Simulation summary

| crystal | space group | method | remark | result |
|---|---|---|---|---|
| In₂FeZr₆ | No. 189 | SevenNet-l3i5 (machine-learned potential) | - | polycrystalline shear modulus in the Voigt-Reuss-Hill approximation 26.69 GPa; aggregate Young's modulus Y (VRH) 73.81 GPa; elastic stiffness c11 141.8 GPa; elastic stiffness c12 90.75 GPa; elastic stiffness c13 86.95 GPa; elastic stiffness c33 130.4 GPa |
| Mo4AuC2As | P-6m2 | PET-OMat-S (machine-learned potential) | - | polycrystalline shear modulus in the Voigt-Reuss-Hill approximation 71.02 GPa; aggregate Young's modulus Y (VRH) 189.7 GPa; elastic stiffness c11 275.6 GPa; elastic stiffness c12 125.9 GPa; elastic stiffness c13 164.4 GPa; elastic stiffness c33 272.8 GPa |
| Mg₂BN₂Cl | No. 15 | MACE-MPA-0 (machine-learned potential) | - | polycrystalline shear modulus in the Voigt-Reuss-Hill approximation 29.78 GPa; aggregate Young's modulus Y (VRH) 77.84 GPa; Poisson's ratio (Hill) 0.307; polycrystalline longitudinal sound velocity 6.962 km/s; polycrystalline shear wave velocity 3.675 km/s; Debye characteristic temperature from elastic data 491.4 K |
| SnTl₂ZnP₄ | No. 121 | DFT-PBEsol | - | polycrystalline shear modulus in the Voigt-Reuss-Hill approximation 32.23 GPa; aggregate Young's modulus Y (VRH) 82.64 GPa; elastic stiffness c11 90.28 GPa; elastic stiffness c12 49.53 GPa; elastic stiffness c13 49.21 GPa; elastic stiffness c33 91.60 GPa |
| Zn₂PbCs₂Se₃S | No. 8 | PET-OMat-S (machine-learned potential) | - | polycrystalline shear modulus in the Voigt-Reuss-Hill approximation 12.88 GPa; aggregate Young's modulus Y (VRH) 32.36 GPa; Poisson's ratio (Hill) 0.257; polycrystalline longitudinal sound velocity 2.761 km/s; polycrystalline shear wave velocity 1.580 km/s; Debye characteristic temperature from elastic data 166.0 K |
| CsIrTe2 | P63/mmc | PET-MAD-S 1.6 (machine-learned potential) | - | polycrystalline shear modulus in the Voigt-Reuss-Hill approximation 22.33 GPa; aggregate Young's modulus Y (VRH) 57.18 GPa; elastic stiffness c11 82.87 GPa; elastic stiffness c12 29.66 GPa; elastic stiffness c13 28.61 GPa; elastic stiffness c33 57.55 GPa |
| Ga₄PAsSb₂ | No. 25 | DFT-PBEsol | - | polycrystalline shear modulus in the Voigt-Reuss-Hill approximation 35.02 GPa; aggregate Young's modulus Y (VRH) 88.11 GPa; Poisson's ratio (Hill) 0.258; empirically predicted hardness HV 5.288 GPa; polycrystalline longitudinal sound velocity 4.519 km/s; polycrystalline shear wave velocity 2.581 km/s |
| SrPdCu4 | F-43m | SevenNet-0 (machine-learned potential) | - | polycrystalline shear modulus in the Voigt-Reuss-Hill approximation 19.72 GPa; aggregate Young's modulus Y (VRH) 55.41 GPa; elastic stiffness c11 120.8 GPa; elastic stiffness c12 85.55 GPa; elastic stiffness c44 21.24 GPa; Poisson's ratio (Hill) 0.405 |
| Li2CdTi6C3 | Cm | PET-OMat-S (machine-learned potential) | - | polycrystalline shear modulus in the Voigt-Reuss-Hill approximation 37.91 GPa; aggregate Young's modulus Y (VRH) 98.19 GPa; maximum zone-centre vibrational frequency of the computational cell 669.0 cm^-1; energy of mixing ΔE_mix (reference states: LiTi₂C and CdTi₂C, both in space group R3m) -31.96 meV/atom; Poisson's ratio (Hill) 0.295; polycrystalline longitudinal sound velocity 5.606 km/s |
| La2Ag2O5 | C2/m | SevenNet-l3i5 (machine-learned potential) | - | polycrystalline shear modulus in the Voigt-Reuss-Hill approximation 31.82 GPa; aggregate Young's modulus Y (VRH) 85.47 GPa; Poisson's ratio (Hill) 0.343; polycrystalline longitudinal sound velocity 4.448 km/s; polycrystalline shear wave velocity 2.174 km/s; Debye characteristic temperature from elastic data 290.2 K |
| Sr3Al2SnGe | Imm2 | SevenNet-l3i5 (machine-learned potential) | - | polycrystalline shear modulus in the Voigt-Reuss-Hill approximation 17.10 GPa; aggregate Young's modulus Y (VRH) 43.86 GPa; Poisson's ratio (Hill) 0.282; polycrystalline longitudinal sound velocity 3.773 km/s; polycrystalline shear wave velocity 2.078 km/s; Debye characteristic temperature from elastic data 220.8 K |
| SnRu₃Zr₂ | No. 164 | DFT-PBEsol | - | polycrystalline shear modulus in the Voigt-Reuss-Hill approximation 101.3 GPa; aggregate Young's modulus Y (VRH) 261.5 GPa; elastic stiffness c11 343.2 GPa; elastic stiffness c12 140.3 GPa; elastic stiffness c13 142.8 GPa; elastic stiffness c33 329.8 GPa |
| SnZnV₄C₂ | No. 187 | PET-MAD-S 1.6 (machine-learned potential) | - | polycrystalline shear modulus in the Voigt-Reuss-Hill approximation 85.94 GPa; aggregate Young's modulus Y (VRH) 214.8 GPa; elastic stiffness c11 263.5 GPa; elastic stiffness c12 78.54 GPa; elastic stiffness c13 100.1 GPa; elastic stiffness c33 208.2 GPa |
| Co₃MoTi₄ | No. 123 | PET-OMat-S (machine-learned potential) | - | polycrystalline shear modulus in the Voigt-Reuss-Hill approximation 52.44 GPa; aggregate Young's modulus Y (VRH) 141.9 GPa; elastic stiffness c11 235.4 GPa; elastic stiffness c12 154.0 GPa; elastic stiffness c13 107.4 GPa; elastic stiffness c33 243.7 GPa |
| Zn₂CaO₃ | No. 71 | MACE-MPA-0 (machine-learned potential) | - | polycrystalline shear modulus in the Voigt-Reuss-Hill approximation 54.86 GPa; aggregate Young's modulus Y (VRH) 143.3 GPa; Poisson's ratio (Hill) 0.306; polycrystalline longitudinal sound velocity 6.239 km/s; polycrystalline shear wave velocity 3.298 km/s; Debye characteristic temperature from elastic data 479.3 K |
| HfYN₂ | No. 166 | PET-OMAD-S (machine-learned potential) | - | polycrystalline shear modulus in the Voigt-Reuss-Hill approximation 149.8 GPa; aggregate Young's modulus Y (VRH) 360.1 GPa; elastic stiffness c11 397.3 GPa; elastic stiffness c12 95.88 GPa; elastic stiffness c13 119.8 GPa; elastic stiffness c33 349.8 GPa |
| AuLiP₂ | No. 12 | DFT-PBEsol | - | polycrystalline shear modulus in the Voigt-Reuss-Hill approximation 26.69 GPa; aggregate Young's modulus Y (VRH) 67.01 GPa; Poisson's ratio (Hill) 0.255; polycrystalline longitudinal sound velocity 3.675 km/s; polycrystalline shear wave velocity 2.107 km/s; Debye characteristic temperature from elastic data 264.2 K |
| Hg₃MgS₂Te₂ | No. 160 | PET-MAD-S 1.6 (machine-learned potential) | - | polycrystalline shear modulus in the Voigt-Reuss-Hill approximation 8.89 GPa; aggregate Young's modulus Y (VRH) 24.94 GPa; elastic stiffness c11 64.92 GPa; elastic stiffness c12 32.03 GPa; elastic stiffness c13 29.37 GPa; elastic stiffness c33 71.51 GPa |
| ZnHgCd₄Se₆ | No. 156 | MACE-MPA-0 (machine-learned potential) | - | polycrystalline shear modulus in the Voigt-Reuss-Hill approximation 13.91 GPa; aggregate Young's modulus Y (VRH) 37.51 GPa; elastic stiffness c11 59.43 GPa; elastic stiffness c12 34.23 GPa; elastic stiffness c13 27.03 GPa; elastic stiffness c33 76.05 GPa |
| Ga₂InMn₂ | No. 65 | DFT-r2SCAN | not the ground state; doubtful | polycrystalline shear modulus in the Voigt-Reuss-Hill approximation 26.63 GPa; aggregate Young's modulus Y (VRH) 70.57 GPa; Poisson's ratio (Hill) 0.325; polycrystalline longitudinal sound velocity 3.793 km/s; polycrystalline shear wave velocity 1.930 km/s; Debye characteristic temperature from elastic data 250.8 K |
| ZrNbCGe | No. 187 | MACE-MPA-0 (machine-learned potential) | - | polycrystalline shear modulus in the Voigt-Reuss-Hill approximation 84.33 GPa; aggregate Young's modulus Y (VRH) 218.4 GPa; elastic stiffness c11 275.8 GPa; elastic stiffness c12 118.2 GPa; elastic stiffness c13 136.0 GPa; elastic stiffness c33 268.7 GPa |
| Zn₂HgCd₅Se₈ | No. 156 | Stillinger-Weber (force field) | - | polycrystalline shear modulus in the Voigt-Reuss-Hill approximation 28.49 GPa; aggregate Young's modulus Y (VRH) 73.18 GPa; elastic stiffness c11 102.1 GPa; elastic stiffness c12 39.43 GPa; elastic stiffness c13 33.03 GPa; elastic stiffness c33 94.82 GPa |
| MgCaCs₂F₆ | No. 225 | PET-MAD-S 1.6 (machine-learned potential) | - | polycrystalline shear modulus in the Voigt-Reuss-Hill approximation 37.03 GPa; aggregate Young's modulus Y (VRH) 93.15 GPa; elastic stiffness c11 112.8 GPa; elastic stiffness c12 39.68 GPa; elastic stiffness c44 37.35 GPa; Poisson's ratio (Hill) 0.258 |
| IrGaO4 | I41md | SevenNet-l3i5 (machine-learned potential) | - | polycrystalline shear modulus in the Voigt-Reuss-Hill approximation 81.38 GPa; aggregate Young's modulus Y (VRH) 216.5 GPa; elastic stiffness c11 369.1 GPa; elastic stiffness c12 70.33 GPa; elastic stiffness c13 162.0 GPa; elastic stiffness c33 419.4 GPa |
| CaBaAs₂ | No. 187 | DFT-PBEsol | - | polycrystalline shear modulus in the Voigt-Reuss-Hill approximation 23.98 GPa; aggregate Young's modulus Y (VRH) 60.70 GPa; elastic stiffness c11 72.97 GPa; elastic stiffness c12 34.44 GPa; elastic stiffness c13 25.08 GPa; elastic stiffness c33 74.03 GPa |
| K₃NaS₂ | No. 115 | GAM | - | polycrystalline shear modulus in the Voigt-Reuss-Hill approximation 4.72 GPa; aggregate Young's modulus Y (VRH) 13.11 GPa; elastic stiffness c11 30.16 GPa; elastic stiffness c12 17.98 GPa; elastic stiffness c13 10.53 GPa |
| AgCuRbFrTe₂ | No. 12 | PET-MAD-S 1.6 (machine-learned potential) | - | polycrystalline shear modulus in the Voigt-Reuss-Hill approximation 14.14 GPa; aggregate Young's modulus Y (VRH) 35.95 GPa; maximum zone-centre vibrational frequency of the computational cell 162.3 cm^-1; energy of mixing ΔE_mix (reference states: FrRbAg₂Te₂ and FrRbCu₂Te₂, both in space group P-3m1) 6.881 meV/atom; Poisson's ratio (Hill) 0.271; polycrystalline longitudinal sound velocity 2.781 km/s |
| Si₃Ge₂Sn | No. 119 | GFN1-xTB (tight binding) | - | polycrystalline shear modulus in the Voigt-Reuss-Hill approximation 33.49 GPa; aggregate Young's modulus Y (VRH) 87.84 GPa; elastic stiffness c11 131.0 GPa; elastic stiffness c12 41.39 GPa; elastic stiffness c13 60.34 GPa; elastic stiffness c33 112.3 GPa |
| CaSrAsI | No. 160 | PET-OMAD-S (machine-learned potential) | - | polycrystalline shear modulus in the Voigt-Reuss-Hill approximation 18.92 GPa; aggregate Young's modulus Y (VRH) 46.69 GPa; elastic stiffness c11 62.12 GPa; elastic stiffness c12 17.85 GPa; elastic stiffness c13 15.93 GPa; elastic stiffness c33 43.33 GPa |
| Sn₃Ge₃SeS₃Te₂ | No. 8 | PET-OMAD-S (machine-learned potential) | - | polycrystalline shear modulus in the Voigt-Reuss-Hill approximation 18.14 GPa; aggregate Young's modulus Y (VRH) 47.00 GPa; maximum zone-centre vibrational frequency of the computational cell 219.2 cm^-1; energy of mixing ΔE_mix (reference states: Sn₃Ge₃Se₄Te₂ and Sn₃Ge₃S₄Te₂, both in space group Cm) -1.186 meV/atom; Poisson's ratio (Hill) 0.295; polycrystalline longitudinal sound velocity 3.320 km/s |
| Sn₃GaAu₄Mg₄ | No. 215 | MACE-MPA-0 (machine-learned potential) | - | polycrystalline shear modulus in the Voigt-Reuss-Hill approximation 22.58 GPa; aggregate Young's modulus Y (VRH) 60.56 GPa; elastic stiffness c11 85.75 GPa; elastic stiffness c12 52.50 GPa; elastic stiffness c44 27.71 GPa; Poisson's ratio (Hill) 0.341 |
| Zn₃HgTe₄ | No. 156 | Stillinger-Weber (force field) | - | polycrystalline shear modulus in the Voigt-Reuss-Hill approximation 18.53 GPa; aggregate Young's modulus Y (VRH) 49.42 GPa; elastic stiffness c11 78.79 GPa; elastic stiffness c12 38.47 GPa; elastic stiffness c13 34.13 GPa; elastic stiffness c33 74.86 GPa |